transition-state theory on ωB97M-V//r²SCAN+rVV10 predicts that the reaction O-H* + Ru(EtCp)2 → O-Ru(EtCp)* + EtCpH (Ru(EtCp)2 = bis(ethylcyclopentadienyl)ruthenium) at a full inhibitor layer of butyltrihydroxysilane (bound by Si(nBu)(OH)3 + H* → SiC4H11O2* + H2O; 2.8 per nm²), less one molecule per cell, on amorphous SiO₂ film surface with an areal OH density of 4.1/nm² (lateral cell area 1.45 nm², under 10 Pa of gas) (remark: not checked against measurements; an unconfirmed saddle; one patch of a glass that a learned potential made; the slab has a lower form; with estimated vibrations) has a Arrhenius activation energy of the reaction from the adsorbed state (250 °C) of 2.38 eV, a log10 of the rate constant of the reaction from the adsorbed state in s⁻¹ (250 °C) of -11.8, a log10 of the reverse rate constant in s⁻¹ (250 °C) of 4.9 and a log10 of the reaction probability per collision (250 °C) of -20.3.
transition-state theory on rev-vdW-DF2//r²SCAN+rVV10 gives the reaction N-H* + SiMe2(NMe2)2 → N-SiMe2(NMe2)* + HNMe2 (SiMe2(NMe2)2 = bis(dimethylamino)dimethylsilane) on amorphous Si3N4 with 4.3 NH2 and 4.3 NH per nm² (1.16 nm² cell, gas at 10 Pa) (remark: this method missed its lab check on sticking probabilities; its edge-sharing tetrahedra may be unusually reactive; one patch of a glass that a learned potential made; the slab has a lower form) a Arrhenius activation energy of the reaction from the adsorbed state (250 °C) of 1.38 eV, a log10 of the rate constant of the reaction from the adsorbed state in s⁻¹ (250 °C) of -1.9, a log10 of the reverse rate constant in s⁻¹ (250 °C) of -3.7 and a log10 of the reaction probability per collision (250 °C) of -14.9.
transition-state theory on optB88-vdW//r²SCAN+rVV10 gives the reaction C3H9Si* + H2O → C3H10Si + OH* at a full inhibitor layer of chlorotrimethylsilane (bound by SiMe3Cl → SiC3H9* + Cl*; 2.0 per nm²) on bare W(110) (1.48 nm² cell, gas at 10 Pa) (remark: r2SCAN+rVV10 missed its lab check on layers' densities and losses; includes a rearrangement of the surface; the products lie above the transition state) a Arrhenius activation energy of the reaction from the adsorbed state (250 °C) of 0.29 eV and a log10 of the rate constant of the reaction from the adsorbed state in s⁻¹ (250 °C) of 9.9.
transition-state theory on ωB97M-V//r²SCAN+rVV10 gives the reaction Hf(NMe2)4 → HfC8H24N4(H)* (in which the surface's O-H bond parts, with what it took from the surface in brackets; Hf(NMe2)4 = tetrakis(dimethylamido)hafnium) at a full inhibitor layer of acetylacetone (enol) (bound by Hacac + OH* → C5H7O2* + H2O; 3.3 per nm²), less one molecule per cell, on amorphous HfO2 with 6.7 OH per nm² (1.19 nm² cell, gas at 10 Pa) (remark: not checked against measurements; from a constrained structure, not a true saddle; one patch of a glass that a learned potential made; the top may be a constrained point on the way into the layer; with estimated vibrations) a Arrhenius activation energy of the reaction from the adsorbed state (250 °C) of 0.38 eV, a log10 of the rate constant of the reaction from the adsorbed state in s⁻¹ (250 °C) of 5.1, a log10 of the reverse rate constant in s⁻¹ (250 °C) of 11.5 and a log10 of the forward rate per site in s⁻¹, ignoring the reverse reaction (250 °C) of -2.7.
transition-state theory on ωB97M-V//r²SCAN+rVV10 gives the reaction Hf(NEtMe)4 → Hf(NEtMe)3* + NEtMe* (Hf(NEtMe)4 = tetrakis(ethylmethylamido)hafnium) on bare amorphous Al2O3 (1.11 nm² cell, gas at 10 Pa) (remark: r2SCAN+rVV10 missed its lab check on sticking probabilities; an unconfirmed saddle; crowded by its periodic images; includes a rearrangement of the surface; one patch of a glass that a learned potential made; with estimated vibrations) a Arrhenius activation energy of the reaction from the adsorbed state (250 °C) of 1.33 eV, a log10 of the rate constant of the reaction from the adsorbed state in s⁻¹ (250 °C) of 1.5 and a log10 of the forward rate per site in s⁻¹, ignoring the reverse reaction (250 °C) of 1.5.
transition-state theory on optB88-vdW//r²SCAN+rVV10 gives the reaction Hf(NMe2)4 → C8H23HfN4* + H* (by C-H scission; Hf(NMe2)4 = tetrakis(dimethylamido)hafnium) at a full inhibitor layer of CF3COOH (bound by CF3COOH → C2O2F3* + ½ H2; 6.3 per nm²), less one molecule per cell, on bare Ru(0001) (1.57 nm² cell, gas at 10 Pa) (remark: not checked against measurements; the adsorbed precursor is ionized, so this holds only at about one per cell; with estimated vibrations) a Arrhenius activation energy of the reaction from the adsorbed state (250 °C) of 1.04 eV and a log10 of the rate constant of the reaction from the adsorbed state in s⁻¹ (250 °C) of -1.4.
transition-state theory on r²SCAN+rVV10 predicts that the reaction MoCl5 → MoCl4* + Cl* at a full inhibitor layer of butylphosphonic acid (bound by BuPO3H2 → PC4H10O3* + ½ H2; 5.6 per nm²), less one molecule per cell, on clean TiN (100) facet (lateral cell area 1.78 nm², under 10 Pa of gas) (remark: not checked against measurements; an unconfirmed saddle; each molecule is taken to wait as the bound ion; the adsorbed precursor is ionized, so this holds only at about one per cell; with estimated vibrations) has a Arrhenius activation energy of the reaction from the adsorbed state (400 °C) of 0.73 eV, a log10 of the prefactor of the reaction from the adsorbed state in s⁻¹ (400 °C) of 10.8, a log10 of the rate constant of the reaction from the adsorbed state in s⁻¹ (400 °C) of 5.3 and a log10 of the forward rate per site in s⁻¹, ignoring the reverse reaction (400 °C) of 3.9.
transition-state theory on ωB97M-V//r²SCAN+rVV10 predicts that the reaction O-H* + MoO2Cl2 → O-MoO2Cl* + HCl at a full inhibitor layer of acetic acid (bound by AcOH + OH* → C2H3O2* + H2O; 4.5 per nm²), less one molecule per cell, on hydroxylated m-ZrO₂(1̄11) with 4.5 bridging OH/nm² (lateral cell area 1.33 nm², under 10 Pa of gas) (remark: not checked against measurements; with estimated vibrations) has a Arrhenius activation energy of the reaction from the adsorbed state (400 °C) of 1.38 eV, a log10 of the rate constant of the reaction from the adsorbed state in s⁻¹ (400 °C) of 2.9 and a log10 of the reaction probability per collision (400 °C) of -0.1.
transition-state theory on optB88-vdW//r²SCAN+rVV10 gives the reaction MoOCl4 → MoCl4* + O* at a full inhibitor layer of aniline (bound by aniline → C6H6N* + ½ H2; 2.6 per nm²) on bare Mo(110) surface (lateral cell area 1.54 nm², under 10 Pa of gas) (remark: not checked against measurements; each molecule is taken to wait as the bound ion; from a constrained structure, not a true saddle; the adsorbed precursor is ionized, so this holds only at about one per cell; with estimated vibrations) a Arrhenius activation energy of the reaction from the adsorbed state (400 °C) of 1.73 eV, a log10 of the rate constant of the reaction from the adsorbed state in s⁻¹ (400 °C) of -0.8 and a log10 of the forward rate per site in s⁻¹, ignoring the reverse reaction (400 °C) of -0.8.
transition-state theory on HSE06-D3(BJ)//r²SCAN+rVV10 predicts that the reaction Si2H6 → SiH2(SiH3)* + H* on p(2×2) asymmetric-dimer structure of clean Si(100) (lateral cell area 1.18 nm², under 10 Pa of gas) (remark: r2SCAN+rVV10 missed its lab check on sticking probabilities; a lower path may exist) has a Arrhenius activation energy of the reaction from the adsorbed state (250 °C) of 0.16 eV, a log10 of the rate constant of the reaction from the adsorbed state in s⁻¹ (250 °C) of 9.8, a log10 of the reverse rate constant in s⁻¹ (250 °C) of -3.7 and a log10 of the forward rate per site in s⁻¹, ignoring the reverse reaction (250 °C) of 4.4.
transition-state theory on r²SCAN+rVV10 predicts that the reaction Hf(NMe2)4 → C8H23HfN4* + H* (by C-H scission; Hf(NMe2)4 = tetrakis(dimethylamido)hafnium) at a full inhibitor layer of 3-hexyne (bound by hexyne → C6H9* + H*; 2.6 per nm²), less one molecule per cell, on bare C54 TiSi₂(001) surface (lateral cell area 1.57 nm², under 10 Pa of gas) (remark: not checked against measurements; from a constrained structure, not a true saddle; the slab has a lower form; with estimated vibrations) has a Arrhenius activation energy of the reaction from the adsorbed state (250 °C) of 1.34 eV, a log10 of the prefactor of the reaction from the adsorbed state in s⁻¹ (250 °C) of 13.1, a log10 of the rate constant of the reaction from the adsorbed state in s⁻¹ (250 °C) of 0.2, a log10 of the reverse rate constant in s⁻¹ (250 °C) of 0.8 and a log10 of the reaction probability per collision (250 °C) of -5.9.